[r²SCAN] elpasolite Cl6Cs2LiY, +2% uniaxial strain along [110] (remark: doubtful): hole eff. mass (directional harmonic avg.) = 1.631 m_e
[GGA-PBEsol] BiSb3Te6, sheet, +1.5% biaxial strain in its plane (remark: doubtful): hole eff. mass (directional harmonic avg.) = 0.554 m_e
[r²SCAN] LuAg2FeO4 in C2/m (remark: doubtful): hole eff. mass (directional harmonic avg.) = 1.672 m_e
[GGA-PBE] As2CdGeRb in P-1 (remark: doubtful): hole eff. mass (directional harmonic avg.) = 0.815 m_e
[RPBE] Ba2LaNbO6 in C2/m, +2% biaxial strain in the (001) plane: hole eff. mass (directional harmonic avg.) = 2.109 m_e
[vdW-DF2] Ga2Al2SnO8 in C2/m, +1% biaxial strain in the (001) plane (remark: doubtful): hole eff. mass (directional harmonic avg.) = 3.140 m_e
[LDA] trigonal Se in P3221, +0.8% biaxial strain in the (0001) plane: hole eff. mass (directional harmonic avg.) = 0.181 m_e, E(ε) − E(0) = 0.437 meV atom⁻¹, average of the two in-plane principal stresses (tension taken as positive) = 0.360 GPa; vs observed: unstrained Se (trigonal, P3121): hole mass 1.4 m_e (density-of-states)
[PBE+rVV10L] La2MgO4 in I4/mmm, +2.4% uniaxial strain along [110], other dimensions held (remark: doubtful): hole eff. mass (directional harmonic avg.) = 1.786 m_e
[GGA-PBEsol] scheelite-type O4SiZr, +1% biaxial strain in the (100) plane: hole eff. mass (directional harmonic avg.) = 1.429 m_e, E(ε) − E(0) = 2.117 meV atom⁻¹, average of the two in-plane principal stresses (tension taken as positive) = 3.755 GPa
[PBE+U+D3(BJ)] CsCuH2O2 in C2 (remark: doubtful): hole eff. mass (directional harmonic avg.) = 2.198 m_e
[GGA-PBE] HfZr3Se8 in Amm2: hole eff. mass (directional harmonic avg.) = 0.257 m_e
[mBJ] dolomite CaMgC2O6 in R-3 (remark: doubtful): hole eff. mass (directional harmonic avg.) = 6.189 m_e
[PW91+U] W3MoO12 in P4 (remark: doubtful): hole eff. mass (directional harmonic avg.) = 2.511 m_e
[GGA-PBE] Cl4CsK3 in R-3m: hole eff. mass (directional harmonic avg.) = 1.880 m_e
[LAK] Al2As2In2PSb in P1, P1 order with 67% unlike pairs: hole eff. mass (directional harmonic avg.) = 0.219 m_e
[GGA-PBE] Na2O4SnSr in P-6m2 (remark: doubtful): hole eff. mass (directional harmonic avg.) = 2.921 m_e
[MS2] PtS2Se2Zr, two-dimensional crystal: hole eff. mass (directional harmonic avg.) = 0.630 m_e
[GGA-PBEsol] BaHf2O6Sr in P4/mmm, on the lattice of BaSrTi2O6 (remark: doubtful): hole eff. mass (directional harmonic avg.) = 0.558 m_e
[GGA-PBE] Pb7S2Se5 in Immm (remark: doubtful): hole eff. mass (directional harmonic avg.) = 0.136 m_e
[r²SCAN] Cd3F2Br4 in I4/mmm (remark: doubtful): hole eff. mass (directional harmonic avg.) = 1.391 m_e
[GGA-PBEsol] Se3TeW2, two-dimensional crystal: hole eff. mass (directional harmonic avg.) = 0.470 m_e
[GGA-PBEsol] monoclinic AlNbO4: hole eff. mass (directional harmonic avg.) = 2.857 m_e
[LDA] SnZnS2 in P-6m2, at 1 GPa (remark: doubtful: the gap is so narrow that the bands may be inverted): hole eff. mass (directional harmonic avg.) = 1.048 m_e
[GGA-PBEsol] Ga2InO6Y in P-3m1: hole eff. mass (directional harmonic avg.) = 1.953 m_e
[BLYP+D3] In8S3Se5 in P3m1: hole eff. mass (directional harmonic avg.) = 0.147 m_e
[revTPSS] AsBrCaCd in Pmm2 (remark: doubtful): hole eff. mass (directional harmonic avg.) = 1.711 m_e
[GGA-PBEsol] AsI2KSr2 in P-6m2: hole eff. mass (directional harmonic avg.) = 1.059 m_e, Hill shear modulus = 13.29 GPa, polycrystalline Young's modulus (Hill) = 33.59 GPa, stiffness matrix element C11 = 41.11 GPa, stiffness matrix element C12 = 18.74 GPa
[GFN1-xTB (tight binding)] C7Sn in P-43m: hole eff. mass (directional harmonic avg.) = 0.567 m_e, Hill shear modulus = 184.3 GPa, polycrystalline Young's modulus (Hill) = 471.8 GPa, stiffness matrix element C11 = 530.2 GPa, stiffness matrix element C12 = 269.9 GPa
[GGA-PBEsol] GeN8Sn5 in Pm (remark: doubtful: the gap is so narrow that the bands may be inverted): hole eff. mass (directional harmonic avg.) = 2.126 m_e
[GGA-PBE] GaInN2 in Pmn21, -2% biaxial strain in the (001) plane: hole eff. mass (directional harmonic avg.) = 0.147 m_e, E(ε) − E(0) = 11.16 meV atom⁻¹, average of the two in-plane principal stresses (tension taken as positive) = -6.561 GPa
[GGA-PBE] GeMgN2 in R-3m: hole eff. mass (directional harmonic avg.) = 0.699 m_e, Hill shear modulus = 141.6 GPa, polycrystalline Young's modulus (Hill) = 338.6 GPa, stiffness matrix element C11 = 425.4 GPa, stiffness matrix element C12 = 108.0 GPa
[rSCAN] Al4S2SeTe in Pm: hole eff. mass (directional harmonic avg.) = 0.961 m_e